Simulation summary

1. GaAsSe (Pnma): GLLB-SC calculated GLLB-SC direct–fundamental gap difference 0.00 eV